DFT results

1. pristine W(110), surface W atom (bonded to 10 W, and to 2 C and Ru of the adsorbate; level with the adsorbate-free surface's top heavy atom) beside intact adsorbed (2,4-dimethylpentadienyl)(ethylcyclopentadienyl)ruthenium, surface coverage 0.88 nm⁻²: RPBE ΔSCF on r2SCAN+rVV10 geometries (remark: its lab check passed, but had no case like this; partly dissociated, with a bond stretched by over 18%) BE(W 4f7/2) relative to the Fermi edge with single-line experimental calibration 31.28 eV, W 4f7/2 binding energy shift relative to the substrate peak -0.11 eV